DFT results

Crystal	Symmetry	Functional	Result
tetragonal SrCr₂As₂	#139	r²SCAN	partial DOS of Sr 4d states at E_F per eV and Sr atom 0.13; partial DOS of Cr 3d states at E_F per eV and Cr atom 0.80; partial DOS of As 4s states at E_F per eV and As atom 0.026; partial DOS of As 4p states at E_F per eV and As atom 0.33
orthorhombic Y₂PdSi₃	#69	r²SCAN	partial DOS of Y 4d states at E_F per eV and Y atom 0.85; partial DOS of Pd 4d states at E_F per eV and Pd atom 0.18; partial DOS of Si 3p states at E_F per eV and Si atom 0.17
rhombohedral TiW₇	#166	r²SCAN	partial DOS of Ti 3d states at E_F per eV and Ti atom 0.39; partial DOS of W 5d states at E_F per eV and W atom 0.24
orthorhombic CaAu₄Si	#63	r²SCAN	partial DOS of Ca 3d states at E_F per eV and Ca atom 0.35; partial DOS of Au 5d states at E_F per eV and Au atom 0.10; partial DOS of Si 3p states at E_F per eV and Si atom 0.58